formula & space group & functional & result \\
\hline
LaRhGa₆ & P4/mmm, #123 & r²SCAN & interband contribution to ε2 at 0.5 eV 82; interband contribution to ε2 at 0.75 eV 59; interband contribution to ε2 at 1 eV 37; interband contribution to ε2 at 1.25 eV 26; interband contribution to ε2 at 1.5 eV 21; interband contribution to ε2 at 2 eV 20 \\
SrPt₃Bi₃ & P6₃/m, #176 & r²SCAN+rVV10 & interband contribution to ε2 at 3 eV 12; interband contribution to ε2 at 5 eV 8.1 \\
BaPt3Ge3 & Pm-3n & r²SCAN & interband contribution to ε2 at 0.5 eV 100; interband contribution to ε2 at 0.75 eV 58; interband contribution to ε2 at 1 eV 40; interband contribution to ε2 at 1.25 eV 33; interband contribution to ε2 at 1.5 eV 19; interband contribution to ε2 at 2 eV 11 \\
CaPt5Sb & R-3 & r²SCAN & interband contribution to ε2 at 3 eV 14; interband contribution to ε2 at 5 eV 6.2 \\
CdZnAsBr & R3m, #160 & r²SCAN+rVV10 & interband contribution to ε2 at 3 eV 3.2; interband contribution to ε2 at 5 eV 5.6 \\
Ca₂Pd₄Zn₃ & Cmce, #64 & r²SCAN & interband contribution to ε2 at 0.5 eV 103; interband contribution to ε2 at 0.75 eV 67; interband contribution to ε2 at 1 eV 43; interband contribution to ε2 at 1.25 eV 29; interband contribution to ε2 at 1.5 eV 21; interband contribution to ε2 at 2 eV 13 \\
V₃Pd₂ & I4/mmm, #139 & r²SCAN & interband contribution to ε2 at 0.5 eV 108; interband contribution to ε2 at 0.75 eV 70; interband contribution to ε2 at 1 eV 45; interband contribution to ε2 at 1.25 eV 41; interband contribution to ε2 at 1.5 eV 40; interband contribution to ε2 at 2 eV 32 \\
BaMg₃In₉ & C2/m, #12 & r²SCAN & interband contribution to ε2 at 0.5 eV 151; interband contribution to ε2 at 0.75 eV 94; interband contribution to ε2 at 1 eV 59; interband contribution to ε2 at 1.25 eV 43; interband contribution to ε2 at 1.5 eV 34; interband contribution to ε2 at 2 eV 25 \\
BaSrPdSi₃ & Fmmm, #69 & r²SCAN & interband contribution to ε2 at 0.5 eV 39; interband contribution to ε2 at 0.75 eV 27; interband contribution to ε2 at 1 eV 15; interband contribution to ε2 at 1.25 eV 13; interband contribution to ε2 at 1.5 eV 13; interband contribution to ε2 at 2 eV 7.6 \\
NiGaAl & Pnma, #62 & r²SCAN & interband contribution to ε2 at 0.5 eV 45; interband contribution to ε2 at 0.75 eV 32; interband contribution to ε2 at 1 eV 21; interband contribution to ε2 at 1.25 eV 17; interband contribution to ε2 at 1.5 eV 17; interband contribution to ε2 at 2 eV 12 \\
NbNiB2 & Pnma & r²SCAN & interband contribution to ε2 at 3 eV 15; interband contribution to ε2 at 5 eV 12 \\
Ag4SeF & P21/m & r²SCAN & interband contribution to ε2 at 3 eV 6.9; interband contribution to ε2 at 5 eV 4.7 \\
BaCu4SbAs2 & P4/mmm & r²SCAN & interband contribution to ε2 at 0.5 eV 40; interband contribution to ε2 at 0.75 eV 28; interband contribution to ε2 at 1 eV 22; interband contribution to ε2 at 1.25 eV 18; interband contribution to ε2 at 1.5 eV 12; interband contribution to ε2 at 2 eV 6.7 \\
Y₅In₄Al & P4/mmm, #123 & r²SCAN & interband contribution to ε2 at 3 eV 12; interband contribution to ε2 at 5 eV 5.3 \\
HfTi₄Mn & C2/m, #12 & r²SCAN & interband contribution to ε2 at 3 eV 20; interband contribution to ε2 at 5 eV 10 \\
Ba₃Pd₂As₄ & C2/m, #12 & r²SCAN+rVV10 & interband contribution to ε2 at 3 eV 8.9; interband contribution to ε2 at 5 eV 6.4 \\
Sr3Pd4Al4 & Immm & r²SCAN & interband contribution to ε2 at 0.5 eV 64; interband contribution to ε2 at 0.75 eV 32; interband contribution to ε2 at 1 eV 28; interband contribution to ε2 at 1.25 eV 29; interband contribution to ε2 at 1.5 eV 19; interband contribution to ε2 at 2 eV 12 \\
HfNbAl & Imma & r²SCAN & interband contribution to ε2 at 0.5 eV 74; interband contribution to ε2 at 0.75 eV 52; interband contribution to ε2 at 1 eV 39; interband contribution to ε2 at 1.25 eV 31; interband contribution to ε2 at 1.5 eV 28; interband contribution to ε2 at 2 eV 23 \\
Au₃Zn₇ & C2/m, #12 & r²SCAN & interband contribution to ε2 at 3 eV 6.7; interband contribution to ε2 at 5 eV 3.4 \\
La3O2N & Fddd & r²SCAN & interband contribution to ε2 at 3 eV 1.3; interband contribution to ε2 at 5 eV 2.2 \\
Y₂MgAg₆ & C2/m, #12 & r²SCAN & interband contribution to ε2 at 0.5 eV 58; interband contribution to ε2 at 0.75 eV 44; interband contribution to ε2 at 1 eV 30; interband contribution to ε2 at 1.25 eV 19; interband contribution to ε2 at 1.5 eV 14; interband contribution to ε2 at 2 eV 13 \\
Sc₂Pt₂In₃Ge & Cm, #8 & r²SCAN & interband contribution to ε2 at 0.5 eV 31; interband contribution to ε2 at 0.75 eV 24; interband contribution to ε2 at 1 eV 28; interband contribution to ε2 at 1.25 eV 31; interband contribution to ε2 at 1.5 eV 28; interband contribution to ε2 at 2 eV 22 \\
ZrAuZnGa & Pmmm, #47 & r²SCAN & interband contribution to ε2 at 0.5 eV 43; interband contribution to ε2 at 0.75 eV 32; interband contribution to ε2 at 1 eV 25; interband contribution to ε2 at 1.25 eV 19; interband contribution to ε2 at 1.5 eV 17; interband contribution to ε2 at 2 eV 14 \\
Sr2Mg3ZnGe4 & P-4m2 & r²SCAN & interband contribution to ε2 at 0.5 eV 20; interband contribution to ε2 at 0.75 eV 9.4; interband contribution to ε2 at 1 eV 5.5; interband contribution to ε2 at 1.25 eV 4.8; interband contribution to ε2 at 1.5 eV 5.5; interband contribution to ε2 at 2 eV 12 \\